First-principles data

Task: estimate the DFT-PBEsol result for orthorhombic Au1 Ga2 Pt1 (Pmc2_1).
Answer: bulk modulus B 133 GPa

Q: What does MACE-MPA-0 (machine-learned potential) give for cubic Ag3 Cu9 Ti4 (Pm-3m)?
A: The bulk modulus B is 129 GPa.

Task: estimate the PET-OMat-S (machine-learned potential) result for monoclinic C3 Si7 Sn2 (Cm).
Answer: bulk modulus B 100 GPa

Q: What does DFT-PBEsol give for orthorhombic Ca2 Ir1 Sr1 (Cmcm)?
A: The bulk modulus B is 29 GPa.

Q: What does SevenNet-l3i5 (machine-learned potential) give for monoclinic ordered Mo1.5W0.5S3 (Pm)?
A: The bulk modulus B is 94 GPa.

Task: estimate the PET-MAD-S 1.6+D3(BJ) (machine-learned potential) result for monoclinic Bi1 Sb3 Se4 Te2 (Cm).
Answer: bulk modulus B 35 GPa

Task: estimate the MACE-MPA-0 (machine-learned potential) result for CoAuSn4 (P4/mmm).
Answer: bulk modulus B 78 GPa

Q: What does DFT-PBEsol give for hexagonal Al6 Au3 Sr2 (P-62m)?
A: The bulk modulus B is 74 GPa.